Calculated properties

We ran r2SCAN on a (0001) film of Ti4In3 (about 12 Å thick ({0001} on the underlying hexagonal axes), with Zn for the outermost In) and found that its theoretical band gap is 0.00 eV.
We ran PBEsol on the (100) surface plane of FeAsO4 in Pmn21, #31 (thickness t = 11.6 Å) (remark: not the ground state) and found that its magnetic moment is 0.83 μB per atom.